According to transition-state theory on rev-vdW-DF2//r2SCAN+rVV10 (no better than guessing on published processes), the initial uptake of bis(ethylcyclopentadienyl)ruthenium after the inhibitor aniline (100 Pa; a full layer wherever it stays) on bare Ru(0001) versus amorphous Si2N2O with 1.7 NH2, 3.4 OH and 3.4 NH per nm² (precursor pressure of 10 Pa) (remark: this method missed its lab check on sticking probabilities; first steps on ideal surfaces, not a film's selectivity; one patch of a glass that a learned potential made; the slab has a lower form; this approach missed its lab check on selectivity; uptake on Ru(0001) may be too high; uptake on Si2N2O may be too high) has a log10 of the Ru(0001)/Si2N2O uptake rate ratio at 150 °C of 23.8, a log10 of the Ru(0001)/Si2N2O uptake rate ratio at 250 °C of 19.1 and a log10 of the Ru(0001)/Si2N2O uptake rate ratio at 350 °C of 15.9.